monoclinic In6N5P (space group No. 8) by PET-OMat-S (machine-learned potential) → formation energy 0.1 eV atom⁻¹
orthorhombic CdPbSeTe (space group No. 25) by PW91 → formation energy -0.4 eV atom⁻¹
orthorhombic Dy6Ni2Sn (space group No. 71) by PBE → formation energy -0.4 eV atom⁻¹
tetragonal La2TiAlSe6 (space group No. 123) by PBEsol → formation energy -1.2 eV atom⁻¹
orthorhombic Ba8Sb2AsP (space group No. 38) by PBE → formation energy -0.8 eV atom⁻¹
monoclinic VTi3Si2Ge2 (space group No. 6) by PET-OMAD-S (machine-learned potential) → formation energy -0.7 eV atom⁻¹
hexagonal ScN (space group No. 194), P63/mmc starting geometry by PBEsol → formation energy -1.9 eV atom⁻¹ [measured: ScN (Fm-3m): formation enthalpy -75 kcal/mol, or -1.63 eV/atom (298 K)]
monoclinic Cu2InGaO4 (space group No. 10) by MACE-MPA-0+D3(BJ) (machine-learned potential) → formation energy -1.4 eV atom⁻¹
rhombohedral CuBiF4 (space group No. 166) by r2SCAN → formation energy -2.0 eV atom⁻¹
orthorhombic TiGe3O8 (space group No. 71) by SevenNet-l3i5 (machine-learned potential) → formation energy -1.9 eV atom⁻¹
AuGaTe2 (space group P-6m2) by PET-OMat-S (machine-learned potential) (remark: doubtful: it includes the strain energy of another functional's geometry) → formation energy 0.0 eV atom⁻¹
trigonal Cd3SeTe2 (space group No. 156), ordered, space group P3m1, 33% unlike pairs by PET-OMAD-S+D3(BJ) (machine-learned potential) → formation energy -0.3 eV atom⁻¹